ωB97X-D3(BJ) gives gaseous Re(SiH2Cl)Cl4 a permanent dipole moment of 3.42 D.
ωB97M-V/C-PCM//B3LYP-D4 gives the aqueous oxidation of the Si-Si bond of SiH3-SiH3 (a cluster model of silicon) by H2O2 (1 further explicit water, etchant at 1 mol/L, one-step oxidation) (remark: this method missed its lab check) a maximum Gibbs energy rise from the reactants or any minimum to a later transition state at 25 °C of 143.9 kJ/mol and a decadic logarithm of the Eyring–Polanyi rate per bond in s⁻¹ at 25 °C with etchant at 1 mol dm⁻³ of -12.4.